DFT results

Within r2SCAN, Au2PdHf(001) (No. 59) (d_slab = 5.0 Å) is found to have a surface energy of 1.30 J/m². Within LAK, LuYH2O2S2 (No. 6) (remark: doubtful: it includes the strain energy of another functional's geometry) is found to have an energy of formation of -2.29 eV per atom. Within HSE06, a neutral Ti vacancy in TiAl3 (P63/mmc) (48-atom cell) is found to have a density of states within about 0.4 eV of the Fermi level of 0.329 states/eV per atom. A neutral interstitial hydrogen atom (H(i)) in Zr6CI12 (No. 148) (simulation box of 38 atoms) was studied in SCAN0, where its net spin moment of the cell equals 1 μB and its largest spin moment on one atom equals 0.155 μB. A substitutional chromium impurity at the iron site (CrFe) in FeScGe (No. 129) (1 out of 8) was studied in HSE06 (remark: doubtful: it includes the strain energy of another functional's geometry), where its substitution energy equals 0.28 eV. A substitutional ruthenium impurity at the iron site (RuFe) in α-iron disilicide (1 out of 8) was studied in PBEsol, where its substitution energy equals 0.32 eV. RbK5AsBi (No. 187) was studied in HSE06, where its density equals 2.718 g/cm³, its mean distance to the nearest neighbour equals 3.469 Å, its lattice constant a equals 6.131 Å, its lattice constant c equals 10.60 Å, its mean distance from K to its 3 nearest neighbours equals 3.649 Å and its mean distance from Rb to its 3 nearest neighbours equals 3.540 Å. Within PET-MAD-S 1.6 (machine-learned potential), Al2Nb2Ti3C3 (No. 160) is found to have a shear modulus (Hill average) of 124.9 GPa, a Young's modulus (Hill average) of 298.7 GPa, an elastic constant C11 of 332.5 GPa, an elastic constant C12 of 79.67 GPa, an elastic constant C13 of 94.46 GPa and an elastic constant C33 of 274.9 GPa. L10 RhV(110) (d_slab = 9.5 Å) was studied in r2SCAN, where its surface energy equals 2.75 J/m². Within r2SCAN, a (110) film of Au2Al (about 8 Å thick, with Ga for the outermost Al) (remark: doubtful) is found to have a density of states within about 0.2 eV of the Fermi level of 0.324 states/eV per atom. Within HSE06, a substitutional sodium impurity at the lithium site (NaLi) in HgLiCsTe2 (No. 119) (1 out of 5) (remark: doubtful: it includes the strain energy of another functional's geometry) is found to have a substitution energy of 0.32 eV. Within rev-vdW-DF2, a substitutional hafnium impurity at the antimony site (HfSb) (6-fold site) in Sb4Te3 (No. 166) (1 out of 16) is found to have a theoretical gap between filled and empty levels of 0.000 eV. Within HSE12, NbTi(110) (No. 123) (d_slab = 14.5 Å) (remark: doubtful: it includes the strain energy of another functional's geometry) is found to have a surface energy of 2.29 J/m². Mg5Ca2As3N2 (No. 139) was studied in r2SCAN, where its lattice constant a equals 4.222 Å and its lattice constant c equals 23.56 Å. Within HSE06, Al2AgSrSi(100) (No. 44) (d_slab = 8.4 Å) (remark: doubtful: it includes the strain energy of another functional's geometry) is found to have a surface energy of 1.02 J/m². Within PBEsol, a substitutional rhenium impurity at the vanadium site (Re(V)) in CaV2O6 (calcium metavanadate) (No. 12) (Re doping level: 25%) is found to have a theoretical widest gap near the Fermi level of 2.060 eV and a theoretical gap between filled and empty levels of 0.000 eV.